{"formula": "IrCuIn₄", "sg": "P4/mmm, No. 123", "case": "neutral Cu monovacancy, 24-atom cell, from the pure elements", "xc": "SOGGA", "remark": "doubtful: it includes the strain energy of another functional's geometry", "defect formation enthalpy ΔHf [eV]": 0.4}
{"formula": "ZrPd₂Al₅(100) surface", "sg": "I4/mmm, No. 139", "case": "6.1 Å film", "xc": "optB88-vdW", "remark": "doubtful", "electronic DOS in a window of about ±0.2 eV centered on the Fermi energy [states/eV per atom]": 0.524}
{"formula": "KAg₂VO₄", "sg": "I-42m, No. 121", "case": "neutral antisite vanadium on the Ag sublattice, 32-atom cell, from the pure elements", "xc": "OFR2", "remark": "doubtful: it includes the strain energy of another functional's geometry", "defect formation enthalpy ΔHf [eV]": -1.3}
{"formula": "ScRhAu₂(100) surface", "sg": "I-4m2, No. 119", "case": "8.1 Å film", "xc": "r²SCAN+SOC", "work function Φ [eV]": 4.2}
{"formula": "La8Sb2Se5S", "sg": "Fmmm", "case": "close pair", "xc": "hybrid DFT (HSE06)", "remark": "doubtful: it includes the strain energy of another functional's geometry", "pair interaction energy (negative = attractive) [eV]": -0.019}
{"formula": "Sr₂RuRhGe₂", "sg": "P-4m2, No. 115", "case": "neutral Ru monovacancy, 24-atom cell, from the pure elements", "xc": "DFT (r2SCAN)", "defect formation enthalpy ΔHf [eV]": 1.1}
{"formula": "Ru₂CoNiAl₄(100) surface", "sg": "I4/mmm, No. 139", "case": "10.4 Å film", "xc": "SevenNet-l3i5 (machine-learned potential)", "surface energy per unit area [J/m2]": 1.9}
{"formula": "ZnGa₃Al₁₂", "sg": "P4/mmm, No. 123", "case": "neutral Al monovacancy (site 1 of 5), 32-atom cell", "xc": "DFT (r2SCAN)", "mean radial shift ⟨Δr⟩ of the defect's first neighbours (negative if inward) [angstrom]": -0.074, "maximum atomic displacement in the host lattice [angstrom]": 0.129}
{"formula": "NiYb", "case": "(010) film, about 10 Å thick", "xc": "DFT-PBEsol", "unit-cell parameter a [angstrom]": 5.404, "unit-cell edge length b [angstrom]": 7.225, "average nearest-neighbor distance [angstrom]": 2.540, "vertical distance between the top and bottom atoms [angstrom]": 7.863}
{"formula": "CrRh₂Co", "sg": "I4/mmm, No. 139", "case": "neutral interstitial C, 32-atom cell", "xc": "DFT-PBEsol", "remark": "doubtful", "electronic DOS in a window of about ±0.4 eV centered on the Fermi energy [states/eV per atom]": 1.179, "electron spin polarization in an energy window around EF [%]": -22.00, "total magnetization of the cell [μB]": 6.28, "largest local spin magnetic moment μ_spin [μB]": 1.358}
{"formula": "Ca₂PbBr₆(10-10) surface", "sg": "P-31m, No. 162", "case": "18.9 Å film", "xc": "DFT (LDA)", "remark": "doubtful: it includes the strain energy of another functional's geometry", "surface energy per unit area [J/m2]": 0.4}
{"formula": "NbMo₅Ir₂", "sg": "P-4m2, No. 115", "case": "Fe on the Mo site (site 1 of 2), 1 in 20", "xc": "PET-OMat-S (machine-learned potential)", "substitution energy E_sub [eV]": 0.4}